With LDA, we obtain for La1 P2 Ti1 (R-3m) an electronic DOS in a window of about ±0.2 eV centered on the Fermi energy of 0.581 states/eV per atom and a Fermi-surface average of v_F of 3.929 10⁵ m/s.